Within r²SCAN+U shifted to the HSE06 gap, FeSeO<sub>4</sub> (iron(II) selenate) [Pnma, no. 62] is found to have a long-wavelength index of refraction of 1.85, a high-frequency dielectric constant of 3.41, an index of refraction at 589 nm of 1.88, a long-wavelength birefringence of 0.022, a Δn at 589 nm of 0.022 and a photon energy at which the direct absorption coefficient reaches 1 μm⁻¹ of 3.66 eV.
Within r²SCAN+rVV10 shifted to the HSE06 gap, Cs<sub>6</sub>H<sub>2</sub>BrF<sub>3</sub> [C2/m, no. 12] is found to have a photon energy at which the direct absorption coefficient reaches 1 μm⁻¹ of 4.53 eV, a calculated offset of the absorption onset above the band gap of 0.18 eV, a photon energy at which the direct absorption coefficient reaches 10 μm⁻¹ of 4.73 eV, a direct absorption coefficient at 589 nm of 0.00 per μm and a theoretical maximum power conversion efficiency of a 0.5 μm thick solar cell from direct absorption of 0.0 %.
Within DFT (r2SCAN), La<sub>7</sub>Nb<sub>3</sub>W<sub>4</sub>O<sub>30</sub> [P-1, no. 2] is found to have a mean Bader basin volume V<sub>Bader</sub> of La of 17.5 Å³, a mean Bader basin volume V<sub>Bader</sub> of Nb of 9.3 Å³, a mean Bader basin volume V<sub>Bader</sub> of W of 9.0 Å³ and a mean Bader basin volume V<sub>Bader</sub> of O of 13.2 Å³.
TiVWAl [F-43m, no. 216] was studied in DFT (r2SCAN), where its L* value equals 77, its a* value equals 0.00, its b* (CIELAB color) equals 1 and its colour coordinate C* (CIELAB) equals 1.
Ru<sub>2</sub>HfSi [Fm-3m, no. 225] was studied in r²SCAN with spin–orbit coupling, where its SO split-off energy equals 0.11 eV, its valence-band spin-splitting energy equals 0.00 meV, its VB spin-splitting coefficient α equals 0.00 eV Å, its conduction-band spin splitting Δ<sub>c</sub> equals 0.00 meV and its k-linear conduction-band spin-splitting coefficient equals 0.00 eV Å.
Within r²SCAN+rVV10, Rb<sub>2</sub>CuBr<sub>7</sub> [I4/mmm, no. 139] is found to have a cell volume per atom of 32.7 Å^3/atom.
Cs2NaAlBi2 [Ibam] was studied in r²SCAN+rVV10, where its convex hull distance ΔE<sub>hull</sub> equals 0.0 meV atom⁻¹, its E<sub>coh</sub> per atom equals 2.46 eV per atom, its crystallographic density D<sub>x</sub> equals 5.28 g cm⁻³ and its formation energy with SOC equals -0.517 eV per atom.
Within DFT (r2SCAN), Zr<sub>2</sub>O [Pnnm, no. 58] is found to have a reflectance at 450 nm of 43 %, a reflectance at 550 nm of 45 %, a reflectance at 633 nm of 46 % and a reflectance at 650 nm of 47 %.
Nb<sub>2</sub>Zn<sub>3</sub>Al<sub>3</sub> [Pmmm, no. 47] was studied in DFT (r2SCAN), where its mean Bader basin volume V<sub>Bader</sub> of Nb equals 18.1 Å³, its mean Bader basin volume V<sub>Bader</sub> of Zn equals 15.7 Å³ and its mean Bader basin volume V<sub>Bader</sub> of Al equals 12.7 Å³.
Within DFT (r2SCAN), LaBi2RuO8 [Cmmm] is found to have an unscreened Drude plasma frequency ħω_p of 2.43 eV, an unscreened plasma energy (minimum over polarisation directions) of 1.91 eV, a position of the lowest plasmon resonance of 1.41 eV, a width of the transparency window above the plasmon of 0.07 eV, a solar absorptance of an opaque sample of 69 % and a visible transmittance T<sub>vis</sub> at a film thickness of 10 nm of 58 %.
Sc6Ir5Al [Immm] was studied in DFT (r2SCAN), where its reflectance at 450 nm equals 33 %, its reflectance at 550 nm equals 45 %, its reflectance at 633 nm equals 59 % and its reflectance at 650 nm equals 61 %.
Cu<sub>2</sub>Au<sub>6</sub>Ga [P4<sub>2</sub>/mnm, no. 136] was studied in DFT (r2SCAN), where its mean Bader basin volume V<sub>Bader</sub> of Cu equals 11.2 Å³, its mean Bader basin volume V<sub>Bader</sub> of Au equals 18.3 Å³ and its mean Bader basin volume V<sub>Bader</sub> of Ga equals 11.2 Å³.
57R-SiC [R3m] was studied in DFT (r2SCAN), where its elastic stiffness constant C<sub>11</sub> equals 523 GPa, its elastic stiffness constant C<sub>12</sub> equals 110 GPa, its elastic stiffness constant C<sub>13</sub> equals 51.7 GPa, its elastic stiffness constant C<sub>33</sub> equals 575 GPa, its elastic stiffness constant C<sub>44</sub> equals 175 GPa and its elastic stiffness constant C<sub>14</sub> equals 2.8 GPa.
Within r²SCAN+rVV10, CdMoTeO6 [P-421m] is found to have a mean Bader basin volume V<sub>Bader</sub> of Cd of 14.0 Å³, a mean Bader basin volume V<sub>Bader</sub> of Mo of 10.2 Å³, a mean Bader basin volume V<sub>Bader</sub> of Te of 15.5 Å³ and a mean Bader basin volume V<sub>Bader</sub> of O of 14.1 Å³.
Within r²SCAN+rVV10 shifted to the HSE06 gap, RbTmHgTe<sub>3</sub> [Cmcm, no. 63] (remark: 4f levels left out) is found to have a calculated offset of the absorption onset above the band gap of 0.17 eV, a photon energy at which the direct absorption coefficient reaches 10 μm⁻¹ of 2.94 eV, a direct absorption coefficient at 589 nm of 2.8 per μm and a theoretical maximum power conversion efficiency of a 0.5 μm thick solar cell from direct absorption of 25.3 %.
BaP<sub>2</sub> [Pc, no. 7] was studied in hybrid DFT (HSE06), where its calculated smallest valence-to-conduction band separation at the same k-point equals 1.12 eV and its calculated band gap in the presence of spin-orbit coupling equals 1.12 eV.
Ca<sub>2</sub>Mg<sub>2</sub>Zn [R-3m, no. 166] was studied in DFT (r2SCAN), where its reflectance at 450 nm equals 70 %, its reflectance at 550 nm equals 68 %, its reflectance at 633 nm equals 71 % and its reflectance at 650 nm equals 72 %.
Within r²SCAN+rVV10, La<sub>4</sub>SiSbSe<sub>2</sub> [P2/m, no. 10] is found to have a shear modulus μ of 37.0 GPa, an E of 93.2 GPa, a lateral contraction ratio ν of 0.26, a crystallographic density D<sub>x</sub> of 5.86 g cm⁻³, a B of 64.4 GPa and a universal anisotropy factor A<sub>U</sub> of 1.3.
Rh<sub>5</sub>CuAl<sub>6</sub> [Immm, no. 71] was studied in DFT (r2SCAN) (remark: metallic, and in good metals electrons carry most of the heat), where its ratio of bulk to shear moduli (K/G) equals 2.34, its compressional wave velocity equals 6.34 km/s, its transverse sound velocity equals 3.31 km/s, its mean sound velocity v<sub>m</sub> equals 3.70 km/s, its Debye temperature T<sub>D</sub> equals 466 K and its theoretical minimum κ<sub>L</sub> equals 1.3 W/m-K.
Within DFT (r2SCAN), Ba<sub>3</sub>Rh<sub>2</sub>HfO<sub>9</sub> [P-3m1, no. 164] is found to have a slope of ln(magnetic moment) vs. ln(volume) of 0.11 and a B of 172 GPa.
Within r²SCAN+U+rVV10, RbCoSbCl6 [P312] is found to have a magnetic moment of 0.33 μB per atom.
C<sub>24</sub>H<sub>34</sub>O<sub>14</sub> [P-1, no. 2] was studied in r²SCAN+rVV10 shifted to the HSE06 gap, where its long-wavelength index of refraction equals 1.63, its high-frequency dielectric constant equals 2.65, its index of refraction at 589 nm equals 1.65, its long-wavelength birefringence equals 0.179, its Δn at 589 nm equals 0.199 and its Abbe's number equals 36.
Within r²SCAN+rVV10, C<sub>4</sub>H<sub>4</sub>BrCuO<sub>4</sub>PS [P2<sub>1</sub>/c, no. 14] is found to have a P 3p electron count per atom (filled states) of 1.3, a phosphorus 3p band centre (filled states only, valence band top at zero) of -5.91 eV, an O 2p electron count per atom (filled states) of 5.1, an oxygen 2p band centre (filled states only, valence band top at zero) of -3.90 eV, a S 3p electron count per atom (filled states) of 3.7 and a sulfur 3p band centre (filled states only, valence band top at zero) of -3.33 eV.
Within DFT (r2SCAN), Si (silicon) [P2<sub>1</sub>/m, no. 11] is found to have a convex hull distance ΔE<sub>hull</sub> of 37 meV atom⁻¹, an E<sub>coh</sub> per atom of 4.63 eV per atom and a crystallographic density D<sub>x</sub> of 2.25 g cm⁻³. Measurements on Si (diamond type, Fd-3m) find a density of 2.33 g/cm³. Measurements on Si (phase not stated) find a cohesive energy of 4.68 eV per atom (sublimation enthalpy).